Calculated properties

formula, symmetry, system, theory, "distance from the Te atom to its nearest neighbour, Ru (charge +2) [Å]", displacement of the Te atom from the lattice site (charge +2) [Å], "distance from the Te atom to its nearest neighbour, Ru (charge +1) [Å]", displacement of the Te atom from the lattice site (charge +1) [Å], "distance from the Te atom to its nearest neighbour, Ru (charge 0) [Å]", displacement of the Te atom from the lattice site (charge 0) [Å]
FeSi-type RuSi, P213, Te on Si's site, HSE06, 2.45, 0.05, 2.47, 0.01, 2.48, 0.02